{"formula": "PbZnRh₄Sc₂", "sg": "R-3m, rhombohedral", "xc": "DFT (r2SCAN)", "density [g/cm³]": 10.10, "mean distance to the nearest neighbour [Å]": 2.653, "lattice constant a [Å]": 4.473, "lattice constant c [Å]": 22.04, "mean distance from the Pb site to its 8 nearest neighbours [Å]": 2.780}
{"formula": "Cd₃BeMg₂Te₆", "sg": "P3m1, trigonal", "case": "(0001) biaxial strain, ε = -0.5%", "xc": "hybrid DFT (HSE06)", "volume [Å³/atom]": 32.4}
{"formula": "HfTiFe4", "sg": "P-3m1", "xc": "DFT (LDA)", "remark": "doubtful: it includes the strain energy of another functional's geometry", "formation energy [eV/atom]": -0.29}
{"formula": "TiGeO4", "sg": "I-4", "case": "+1.5% biaxial strain in the (001) plane, other dimensions held", "xc": "DFT (r2SCAN)", "electron effective mass [m_e]": 2.26}